Simulation summary

Formula; Space group; Case; Method; Remark; Result
NNb; Fm3̄m; under (110)[11̄0] shear, all other stress components relaxed; r²SCAN; "not checked against measurements; in r2SCAN the structure is unstable, or nearly so, even before it's strained; earlier instabilities weren't tested"; engineering shear strain at the peak stress 17.5 %
anatase TiO2 with 2 Bi for Ti and 1 O vacancy in 16 formula units; -; lowest arrangement found, stress-free, space group P-1, the ideal anatase cell's axes a ≤ b; PBEsol on r2SCAN+rVV10 geometries; "this method missed its lab check; the anatase cell is partly reconstructed"; "optical permittivity along a 6.35; optical permittivity along b 6.61; optical permittivity along c 6.09"
α-quartz SiO₂(0001) with a surface concentration of geminal silanols of 9.7 × 10¹⁴ cm⁻²; -; ordered monolayer of the silanetriol C11H26O4Si (O-H* + R-Si(OH)3 → O-Si(OH)2R* + H2O, R = 11-hydroxyundecyl); optB88-vdW on rev-vdW-DF2 geometries; "not checked against measurements; the silanes aren't cross-linked; a small difference, which magnifies errors; at one density or more, includes a rearrangement of the surface"; reaction energy per added molecule (on going from 3.25 to 4.87 per nm², negative if favourable) -2.0 eV
SrTiO₃ in its perovskite form; -; (111) film clamped to the lattice of SrMoO3, space group Cc, pseudocubic axes a ≤ b ≤ c; PBEsol; "the same calculation in PBEsol on the r2SCAN+rVV10 structure missed its lab check; functionals give different space groups"; "optical permittivity along a 5.91; optical permittivity along b 6.00; optical permittivity along c 6.04"
clean Co(0001) surface; -; bis(cyclopentadienyl)cobalt adsorbed, lateral cell area: 0.84 nm²; r2SCAN+rVV10; "crowded by its periodic images; the adsorbed molecule has a nearly broken bond"; molecular adsorption energy (negative if bound) -1.87 eV
gaseous HfCl4(CO)⁻; -; doublet, anion of: carbonyltetrachlorohafnium; ωB97X-D3(BJ); -; Hirshfeld spin population on the carbonyl ligand 0.58
gaseous SbFCl2; -; name: dichlorofluoroantimony; binary-encounter-Bethe (BEB) theory on Hartree-Fock orbitals with an ωB97M-V threshold; not checked against measurements; "electron-impact ionization rate coefficient (Maxwellian electrons, kT = 2 eV) 1.5e-16 m³/s; electron-impact ionization rate coefficient (Maxwellian electrons, kT = 3 eV) 1.5e-15 m³/s; electron-impact ionization rate coefficient (Maxwellian electrons, kT = 5 eV) 1.2e-14 m³/s; electron-impact ionization rate coefficient (Maxwellian electrons, kT = 10 eV) 6.7e-14 m³/s"
the gas-phase reaction [ZnMe(OtBu)]2 → 2 ZnMe(OtBu); -; -; ωB97M-V//PBE0-D3(BJ); not checked against measurements; "dissociation enthalpy at 298 K 161.9 kJ/mol; Gibbs energy of reaction at 298 K and 1 bar 105 kJ/mol; Gibbs energy of reaction at 500 K and 1 bar 63 kJ/mol; Gibbs energy of reaction at 700 K and 1 bar 22 kJ/mol"
amorphous Ta2O5 with 4.7 OH per nm²; -; "reaction [C2H3O2]H* + Hf(NMe2)4 → [C2H3O2]Hf(NMe2)3* + HNMe2 (Hf(NMe2)4 = tetrakis(dimethylamido)hafnium) at a full inhibitor layer of acetic acid (bound by AcOH + OH* → C2H3O2* + H2O; 3.9 per nm²), 1.27 nm² cell, gas at 10 Pa"; transition-state theory on HSE06-D3(BJ)//r2SCAN+rVV10; "not checked against measurements; an upper limit; one patch of a glass that a learned potential made; the slab has a lower form; with estimated vibrations"; log10 of the reaction probability per collision (250 °C) 0.0
SiO₂/Si(001) stack (structure 3); -; "added N atom (bonded to 3 Si at 1.76 to 1.85 Å; 1.1 Å into the Si from the interface) at a Si dangling bond (backed by three Si, a centre of the Pb family) with N in place of the Si (charge 0; 1.1 Å into the Si from the interface) in a stack"; PBEsol ΔSCF on HSE06 geometries; "atoms' shifts narrowly missed their lab check; one small model of the interface"; core-level N 1s binding energy (from the valence band maximum of Si, calibrated to one measured line) 397.64 eV
4H-SiC; P63mc; O migration by the vacancy mechanism, path: the lowest for long-range travel within one plane, on C's site, paired with a vacancy of C, charge +2; HSE06; "a rival form or path lies close; not checked against measurements"; "migration volume (positive if pressure raises the barrier) 1.9 Å³; slope of the migration barrier with tensile biaxial strain in the (001) plane 249 meV/%; slope of the migration barrier with tensile strain under uniaxial stress along [100] (minimum over orientations) 5 meV/%; slope of the migration barrier with tensile strain under uniaxial stress along [100] (maximum over orientations) 240 meV/%"
monoclinic HfO₂; -; Mg_Hf, total magnetic moment 2 μB for q = +2 and 1 μB for q = +1; DD-r2SCAN; the same atoms are lower as another defect; "mass-weighted displacement ΔQ between the charge states (+2/+1) 3.44 amu^½ Å; largest displacement of an atom between the charge states (+2/+1) 0.15 Å"
CH₃C(C)CHC(CH₂)CH₃* + O* → CH₃C(C)CHC(CH)CH₃* + OH* step on the (0001) surface of Ru; -; -; optB88-vdW//rev-vdW-DF2; not checked against measurements; reaction energy (each species adsorbed separately) 0.28 eV
N replacing O near the interface of an amorphous Al₂O₃ layer on amorphous InGaZnO₄; -; in the amorphous InGaZnO₄, 2.5 Å away from interface 1; HSE06; "one site in one model; the glass itself may hold the carrier; includes a wider rearrangement of the stack; this method missed its lab check"; transition level above valence band of amorphous InGaZnO4 (+1/-1) 1.89 eV
reaction Mo((CH3)3CN)* → Mo(CH3C(CH2)(CH3)N)* + H* on Mo/Si-terminated tetragonal MoSi2(110); -; -; optB88-vdW//rev-vdW-DF2; "the same calculation in rev-vdW-DF2 missed its lab check; the barrier may be too low, as DFT didn't follow the whole path"; activation barrier from the adsorbed reactant 1.31 eV
P21/c Hf₀.₅Zr₀.₅O₂ with 6.25% of the cations replaced by Y, charge-balanced by O vacancies at 1.56% site concentration; -; lattice-matched to the polar phase's (111) plane under +2% biaxial strain, own minimum-energy orientation, cation disorder from a single Hf₁₅Zr₁₅Y₂O₆₃ SQS; PBEsol; not checked against measurements; "mean static permittivity (at fixed strain) 20.1; static permittivity normal to the film (at fixed strain, with its long axis at about 55° to the film's normal, its twofold axis at about 55° to the film's normal and the normal within its obtuse angle) 20.6; mean optical permittivity 5.19; lowest principal static permittivity (at fixed strain) 17.1; middle principal static permittivity (at fixed strain) 21.4; highest principal static permittivity (at fixed strain) 21.9"
isolated neutral Ti–V atom pair; -; lowest state found, referenced to the free atoms; scalar-relativistic r2SCAN; not checked against measurements; "interaction energy (0.2 Å apart) 9580.1 eV; interaction energy (0.25 Å apart) 5974.8 eV; interaction energy (0.3 Å apart) 3871.9 eV; interaction energy (0.35 Å apart) 2591.3 eV; interaction energy (0.4 Å apart) 1800.9 eV; interaction energy (0.45 Å apart) 1299.9 eV"
gas-phase electron-impact dissociative ionization Sr(O₂CH) + e⁻ → Sr⁺ + O₂CH + 2e⁻; -; -; B2GP-PLYP-D3(BJ)//ωB97X-D3(BJ); not checked against measurements; thermochemical threshold energy at 0 K 10.51 eV
bare 2×1-reconstructed diamond(100), dimers symmetric, following oxygen adsorption to 1.0 × 10¹⁴ cm⁻²; -; removal of one surface atom as CO(g), lateral cell area of 1.01 nm²; r2SCAN+rVV10; "not checked against measurements; an upper bound; its electronic state is in doubt; r2SCAN+rVV10's magnetism here may be an artefact"; removal energy (at the easiest site found, with any ligands taken from the surface) 3.85 eV
glassy Ga₂O₃; -; "O atom (bonded to 3 Ga; 2.82 Å from the defect) (the lower in coupling of 2 such) at an O vacancy (charge 0; the missing O was bonded to 3 Ga; nearest metals Ga at 1.4 Å, Ga at 1.6 Å, Ga at 2.1 Å, Ga at 3.0 Å and Ga at 3.4 Å)"; LAK on r2SCAN geometries; "such values missed their lab check; a learned potential made the glass"; quadrupole coupling C_Q of ¹⁷O 5.39 MHz
gas-phase dissociative electron attachment e⁻ + SnMe2I2 → SnMe2I + I⁻; -; -; ωB97M-V//ωB97X-D3(BJ); not checked against measurements; thermochemical threshold energy at 0 K -0.19 eV
Si₀.₅Ge₀.₅(100)-(2×1), with one F on each dimer atom; -; etch step (*Ge)(*GeF)(*Si)SiF + H(g) → (*Ge)(*Si)SiHF + *GeF• (H• breaking the Si-Ge dimer bond, from the Si side), starting geometry around one Si atom: bonds of 1.59 Å (Si-F), 2.36 Å (Si-Si), 2.39 and 2.47 Å (Si-Ge), in a cell of 1.22 nm²; rev-vdW-DF2//r2SCAN+rVV10; "not checked against measurements; one random arrangement of the alloy"; reaction energy (from the separated reactants to the product) -2.05 eV
MoS₂; -; Mo recoil, 2H polytype, bonded to 6 S, 150-atom cell at 0 K, at r2SCAN+rVV10's lattice, kicked about 3° off the line of one of its bonds, towards that neighbour, 3° from pointing at a bonded neighbour, 130° from the c axis, on a line that passes 0.1 Å from the S atom 2.4 Å ahead, one trajectory after a recoil of 17.2 eV; r2SCAN molecular dynamics; -; "distance of the struck atom from its site (at 6.91 fs) 0.40 Å; distance of the struck atom from its site (at 8.96 fs) 0.51 Å; distance of the struck atom from its site (at 13.52 fs) 0.72 Å; distance of the struck atom from its site (at 20.47 fs) 0.95 Å; distance of the struck atom from its site (at 30.4 fs) 1.15 Å; distance of the struck atom from its site (at 46.26 fs) 1.40 Å"
aqueous cleavage of the Si-Si bond of Si(OH)3-SiH2CH3 (a cluster model of carbon-doped silicon) by OH⁻; -; 3 additional explicit water molecules, 1 M etchant, associative mechanism; ωB97M-V/SMD//B3LYP-D4; "this method missed its lab check; B3LYP-D4 and ωB97M-V disagree, so the saddle may be misplaced"; "gas-phase electronic part of the Gibbs energy barrier at 25 °C 23.2 kJ/mol; continuum solvation part of the Gibbs energy barrier at 25 °C 23.3 kJ/mol; zero-point part of the Gibbs energy barrier at 25 °C -1.2 kJ/mol; thermal enthalpy part of the Gibbs energy barrier at 25 °C -1.0 kJ/mol; entropic (-TΔS) part of the Gibbs energy barrier at 25 °C 2.8 kJ/mol"
the gas-phase reaction Y(NMe2)3 + NH3 → Y(NH2)(NMe2)2 + HNMe2; -; -; ωB97M(2)//PBE0-D3(BJ); not checked against measurements; reaction enthalpy at 298 K -2.9 kJ/mol
adsorbed CH₃C(O)₂CHC(CH)O on Mo(110); -; -; rev-vdW-DF2; -; "net Bader charge on the adsorbate -2.62 e; work function change on adsorption (one adsorbate per 1.12 nm²) -0.45 eV; highest harmonic wavenumber of the adsorbate 3044 cm-1"
CH₃CH* → CH₃C* + H* on Al/Rh-terminated RhAl(110); -; -; RPBE//rev-vdW-DF2; not checked against measurements; reaction energy (each species adsorbed separately) -0.14 eV
gaseous ZnMe(NMe2); -; name: (dimethylamido)(methyl)zinc; B2GP-PLYP-D3(BJ)//ωB97X-D3(BJ); "not checked against measurements; the ion is at best metastable"; "adiabatic electron affinity -0.33 eV; anion vertical detachment energy 0.56 eV"
Ca-Hf co-doped wurtzite AlN with 16.7% Ca and 16.7% Hf on the cation sites; -; zero pressure, one Al₃₂Ca₈Hf₈N₄₈ SQS, single-domain state; HSE06; not checked against measurements; "elastic constant C11 273 GPa; elastic constant C12 130 GPa; elastic constant C13 113 GPa; elastic constant C33 219 GPa; elastic constant C44 84 GPa"
bare C54-TiSi2(001); -; "surface Ti atom (bonded to H and 8 Si, and to B of the adsorbate; level with the adsorbate-free surface's top heavy atom) beside reacted B2H6 (rearranged), coverage 0.64 per nm²"; r2SCAN ΔSCF on r2SCAN+rVV10 geometries; "its lab check passed, but had no case like this; the thin slab distorts; the surface is metastable, as it has a lower form; its calibration, in a metal, may not carry over; other products may be lower"; core-level Ti 2p3/2 binding energy (from the Fermi level, calibrated to one measured line) 453.95 eV
fifth transition state in the aqueous cleavage of the Ge-O bond of Ge(OH)F2-OGe(OH)3 (a cluster model of GeO2) by H2O2 (keeping its O-O bond); -; "3 further explicit waters, etchant at 1 mol/L, associative path; at this point: Ge-O breaks"; B3LYP-D4/C-PCM; -; "Ge-O distance (bond to the leaving group) 2.719 Å; magnitude of the imaginary frequency 39 cm-1"
rutile TiO2 with 2 Al for Ti and 1 O vacancy in 8 formula units; -; lowest arrangement found, (110) film clamped to the lattice of RuO2, space group Cm, the ideal rutile cell's axes a ≤ b, single domain at 0 K and fixed strain; r2SCAN+rVV10 with PBEsol's Born charges and ε∞; "this method missed its lab check; the cell is polar, so this may be a frozen ferroelectric's response; undoped rutile TiO2 comes out much too soft"; "lowest principal static permittivity 29.0; middle principal static permittivity 32.2; highest principal static permittivity 65.6"